Simulation summary

compound, symmetry, theory, result
MgZnGa2, Cmcm, DFT (r2SCAN), unscreened plasma energy of free electrons 7.13 eV; least unscreened plasma energy over polarisations 6.39 eV; lowest plasmon 13.44 eV; plasmonic quality −ε1/ε2 at 633 nm 0.44; sunlight absorbed by an opaque piece 25 %; daylight through a 10 nm film 8 %
nine-layer rhombohedral BaRuO3, -, r2SCAN shifted to the HSE06 gap, refractive index at long wavelengths 3.22; electronic permittivity 10.4; refractive index at 589 nm 2.63; birefringence at long wavelengths 1.420; birefringence at 589 nm 1.624; onset of direct absorption at 1 per μm 1.54 eV
tetragonal La4Al3O10, I4/mmm, DFT (r2SCAN), plasma frequency 1.58 eV; rms Fermi velocity 2.71 ×10⁵ m/s; resistivity times mean free path 66.1 ×10⁻¹⁶ Ω m²; lowest plasma frequency 0.31 eV; highest plasma frequency 1.93 eV; resistivity times mean free path along best axis 45.3 ×10⁻¹⁶ Ω m²
orthorhombic Sc6Ru5Sn, Immm, DFT (r2SCAN), states at the Fermi level 0.31 per eV per atom